First-principles data

crystal; symmetry; system; method; remark; result; experiment
Mg5Bi2Sb8; I4122; temperature: 300; Boltzmann equation in r²SCAN+rVV10; -; "mean κ_lat at room temperature obtained by solving the phonon Boltzmann equation with r2SCAN force constants 1.64 W/(m K); 300 K lattice thermal conductivity (LTC) in the lowest-κ direction from r2SCAN Boltzmann transport calculations 1.55 W/(m K); r2SCAN Boltzmann-transport lattice thermal conductivity anisotropy (highest/lowest direction) at room temperature 1.16; ⟨Γ/ω⟩ (phonon BTE, r2SCAN, 300 K) 1.31 %; Wigner coherence term as a fraction of the total lattice thermal conductivity at room temperature (r2SCAN, Boltzmann transport) 7.97 %"; -
(001)-oriented Nb₁₀Bi₂O₇ surface; I4/mmm; -; DFT (r2SCAN); -; surface formation energy 0.56 J/m²; -
Mg₃As₂I₁₂; P622; -; hybrid DFT (HSE06); -; average volume per atom 69.6 Å^3/atom; -
Ti4Si2N7; P-3m1; -; DFT-PBEsol; -; "shear elastic modulus 96 GPa; Young's modulus 225 GPa"; -
BiRb₂SbF₈; P2₁; -; DD-r²SCANH with spin-orbit coupling; -; lowest direct band-to-band transition energy minus band gap in DD-r2SCANH 0.51 eV; -
GaTi₆SbH₂; Pmmm; -; a learned potential, on a structure that the potential relaxed and DFT didn't; -; "volume after relaxation with a machine-learning interatomic potential instead of DFT 14.07 Å^3/atom; E_f (MLIP energy and geometry, not DFT-relaxed) -0.396 eV per atom; MLIP energy above competing phases (MLIP-relaxed structure, no DFT relaxation) 57 meV atom⁻¹"; -
(331)-oriented half-Heusler titanium nickel tin surface; F-43m; no spin; DFT (r2SCAN); may be polar; surface formation energy 2.09 J/m²; -
Hf₂CN; R-3m; -; DFT (r2SCAN); -; "width of the hyperbolic energy window 0.00 eV; C* (CIE L*C*h) 33; CIE L* 64; a* (redness/greenness) 19; b* color value (+ yellow, − blue) 26; lowest principal plasma energy 6.65 eV"; -
Rb7NbBi2Sb2; Imma; -; hybrid DFT (HSE06); -; theoretical smallest direct band-gap energy Eg,dir 0.94 eV; -
BFO; Cc; -; r²SCAN+U; -; "ρ 7.65 g cm⁻³; formation energy with respect to competing phases 7 meV atom⁻¹"; BiFeO3 (R3c): density = 8.39 g/cm³ (polycrystal, X-ray)
Ge₃Te₂Se; Cmc2₁; -; r²SCAN+rVV10; -; average volume per atom 27.9 Å^3/atom; -
aluminium vanadate; C2/m; wavelength: 266, thickness: 1000, diameter: 30, bias: 2, gap: HSE06, bands: semilocal; a photodiode's simulation (drift-diffusion, with HSE06's gap and AMSET on r²SCAN's bands); -; "photodiode quantum efficiency (QE) at 266 nm 100 %; saturation current density J_sat 542.1 A/cm²"; -
Al2GeTe; I-42d; (101) surface; DFT (r2SCAN); may be polar; surface formation energy 0.84 J/m²; -
Sr2SbI; R-3m; temperature: 900, bands: hse06, carriers: electrons, doping: 19; phonons at Γ and the response to a field (r²SCAN+rVV10); -; "static permittivity entered in the AMSET transport calculation 10.9; effective polar-optical-phonon (POP) energy 17 meV"; -
HfCoTe; F-43m; -; DFT (r2SCAN); -; average volume per atom 18.5 Å^3/atom; -
ScSbO₃; R-3; -; optB86b-vdW; -; enthalpy of formation -2.54 eV per atom; -